orthorhombic Al2STe2 (Imm2, orthorhombic); PET-OMAD-S (machine-learned potential) (remark: without LO-TO splitting); highest zone-center phonon frequency 458 cm-1
tetragonal Hg4GeSTe4 (I4mm, tetragonal); SevenNet-0 (machine-learned potential) (remark: without LO-TO splitting); highest zone-center phonon frequency 320 cm-1
WSe3 (P4/mbm); PET-OMAD-S (machine-learned potential) (remark: without LO-TO splitting); highest zone-center phonon frequency 346 cm-1
triclinic ZnSc3AsTe4 (P1, triclinic); PET-OMAD-S (machine-learned potential) (remark: without LO-TO splitting); highest zone-center phonon frequency 273 cm-1
Zr6MoCu (Pmmm); PBEsol (remark: without LO-TO splitting); highest zone-center phonon frequency 204 cm-1
cubic Co11Si5 (Pm-3m, cubic); MACE-MPA-0 (machine-learned potential) (remark: without LO-TO splitting); highest zone-center phonon frequency 363 cm-1
Cr3RuAl4 (P4/mmm); PET-OMat-S (machine-learned potential) (remark: without LO-TO splitting); highest zone-center phonon frequency 355 cm-1
tetragonal SrCuSb2 (P4/nmm, tetragonal); PET-OMat-S (machine-learned potential) (remark: without LO-TO splitting); highest zone-center phonon frequency 171 cm-1
rhombohedral PbZnTe2 (R3m, rhombohedral), +2% biaxial strain in the (0001) plane, other dimensions held; HSE06+D3 (remark: without LO-TO splitting); highest zone-center phonon frequency 205 cm-1
tetragonal HfTaCoSi2 (I-4m2, tetragonal); LDA (remark: doubtful; without LO-TO splitting); highest zone-center phonon frequency 532 cm-1
HfTiMoPd (P4mm); PBEsol (remark: without LO-TO splitting); highest zone-center phonon frequency 280 cm-1
trigonal Ni3Co4Pt3 (P3m1, trigonal); EAM (force field) (remark: without LO-TO splitting); highest zone-center phonon frequency 306 cm-1
rhombohedral LaH2Br (R-3m, rhombohedral); rev-vdW-DF2 (remark: without LO-TO splitting); highest zone-center phonon frequency 1101 cm-1
rhombohedral WTiCSi (R3m, rhombohedral); PET-MAD-S 1.6 (machine-learned potential) (remark: without LO-TO splitting); highest zone-center phonon frequency 654 cm-1
Hf2Al2C (R-3m); PET-MAD-S 1.6 (machine-learned potential) (remark: without LO-TO splitting); highest zone-center phonon frequency 612 cm-1
cubic TaRhCu4 (F-43m, cubic); SevenNet-l3i5 (machine-learned potential) (remark: without LO-TO splitting); highest zone-center phonon frequency 391 cm-1
tetragonal CaAu4Pt2 (I4/mmm, tetragonal); PET-OMAD-S (machine-learned potential) (remark: without LO-TO splitting); highest zone-center phonon frequency 197 cm-1
tetragonal Ni12AlSb3 (P4/mmm, tetragonal); SevenNet-0 (machine-learned potential) (remark: without LO-TO splitting); highest zone-center phonon frequency 295 cm-1
rhombohedral FeNi2Au (R-3m, rhombohedral); EAM (force field) (remark: without LO-TO splitting); highest zone-center phonon frequency 268 cm-1
Pd7Ag4 (C2/m); SevenNet-l3i5 (machine-learned potential) (remark: without LO-TO splitting); highest zone-center phonon frequency 183 cm-1
CdMn2O4 (Imma); PET-OMat-S (machine-learned potential) (remark: without LO-TO splitting); highest zone-center phonon frequency 510 cm-1
monoclinic Sr2ZrSnO6 (P2_1/c, monoclinic); SevenNet-0 (machine-learned potential) (remark: without LO-TO splitting); highest zone-center phonon frequency 723 cm-1
monoclinic Ru2As3Bi (Pm, monoclinic); PET-MAD-S 1.6 (machine-learned potential) (remark: without LO-TO splitting); highest zone-center phonon frequency 321 cm-1
tetragonal MoNbCo2Si4 (P-4m2, tetragonal); PBEsol (remark: without LO-TO splitting); highest zone-center phonon frequency 457 cm-1